Simulation summary

## amorphous phase of InGaZnO₄ (270 K/ps quench), Ga atom (bonded to 4 O; 3.06 Å from the defect) at an O vacancy (charge 0; the missing O was bonded to 2 In and 1 Ga; nearest metals In at 1.7 Å, In at 2.1 Å, Ga at 2.4 Å, Ga at 3.1 Å and Ga at 3.4 Å)
r²SCAN results
remark: not checked against measurements; a learned potential made the glass; the structure isn't a minimum in HSE06; with the core hole its sign may differ
initial-state contribution to the Ga 1s binding energy shift from the average over Ga atoms in the defect-free film: 0.20 eV
initial-state Ga 1s core-level shift (CLS) from the same atom's binding energy in the pristine structure: 0.04 eV

## Ga₂O₃ (amorphous), Ga atom (bonded to 5 O; 2.79 Å from the defect) at interstitial H (charge +1; as a hydroxyl; nearest metals Ga at 2.5 Å, Ga at 2.7 Å, Ga at 2.8 Å, Ga at 2.8 Å and Ga at 2.8 Å)
r²SCAN results
remark: not checked against measurements; a learned potential made the glass; without the cell's charged background, about 0.2 eV higher per unit of positive charge; with the core hole its sign may differ
initial-state contribution to the Ga 1s binding energy shift from the average over Ga atoms in the defect-free film: 0.05 eV
initial-state Ga 1s core-level shift (CLS) from the same atom's binding energy in the pristine structure: 0.22 eV